Calculated properties

| compound | symmetry | system | functional | DMFT magnetic-ion character of the band-edge states (lesser of the two edge values, 0 if there is no gap or a broad band defines it) [%] |
|---|---|---|---|---|
| Y₃FeGe₃ | C2/m | double counting: fixed, kelvin: 600 | r²SCAN+DMFT at 600 K with a fixed double counting | 0.00 |